DFT results

Within r2SCAN+rVV10, MoVSn2Se8 (P2/m) (at 4 GPa) is found to have an electronic DOS in a window of about ±0.4 eV centered on the Fermi energy of 0.509 states/eV per atom.